TiAl7 (C2/m), neutral aluminum vacancy (site 2 of 4), supercell size: 32 atoms by optB86b-vdW => mean density of states in a window of roughly ±0.4 eV centred on E_F 0.515 states/eV per atom
(110) MoAs2 surface (C2/m), d_slab = 9.1 Å by HSE06 hybrid DFT => electron work function 4.7 eV
InGeTe3 (P-31m) by HSE06+D3(BJ) => calculated widest band gap in the vicinity of the Fermi level 1.107 eV, calculated highest occupied to lowest unoccupied eigenvalue gap 1.107 eV
Ru2CuAl3 (Cmmm) by r2SCAN meta-GGA => mean density of states in a window of roughly ±0.2 eV centred on E_F 0.299 states/eV per atom
Zn2Cr3GaSe8 (R-3m), neutral Se vacancy (next to 3 Cr and 1 Zn), 28-atom cell, from the pure elements by r2SCAN+rVV10 (remark: not the ground state; doubtful: it includes the strain energy of another functional's geometry) => E_f 3.3 eV
ordered InSe0.75S0.25 (P6_3mc), chlorine substituting for sulfur, substituted fraction x = 1/6 by MS0 (remark: doubtful: it includes the strain energy of another functional's geometry) => ΔE_sub 0.9 eV
Zr3GeN (Cmcm), O substituting for N, 1 in 6 by DFT (PBEsol) => mean density of states in a window of roughly ±0.4 eV centred on E_F 0.456 states/eV per atom
Li2GeF6 (P42/mnm), (001) surface, 8.8 Å film by HSE06 hybrid DFT => average nearest-neighbor distance ⟨d_NN⟩ 1.833 Å, film thickness (nucleus to nucleus) 7.021 Å, shortest interatomic distance d_min 1.786 Å
MoCo2Al (P4/mmm) by HISS => mean density of states in a window of roughly ±0.2 eV centred on E_F 0.218 states/eV per atom, average v_F 8.246 10⁵ m/s
InAlBSb3 (Imm2) by r2SCAN meta-GGA => B_0 60 GPa
RbNaPtC6N6 (P312) by DFT-LDA => m_e* 2.57 m_e
Pd8Al7Ir (P1), well-separated dopants by HSE06 hybrid DFT (remark: doubtful: it includes the strain energy of another functional's geometry) => pair association energy (negative favors association) -0.466 eV